- Al<sub>2</sub>ZnPtSr (I4mm, No. 107): HSEsol elastic stiffness c33 118.8 GPa, elastic stiffness c44 42.67 GPa, ν<sub>VRH</sub> 0.309, speed of sound (longitudinal, polycrystalline) 4.195 km s⁻¹, shear sound speed (polycrystalline) 2.206 km s⁻¹, elastic-constant Debye temperature T<sub>D</sub> 270.3 K
- Al<sub>2</sub>GaScN<sub>4</sub> (Cm, No. 8): DFT-HSE06 calculated E<sub>g</sub>^dir 4.545 eV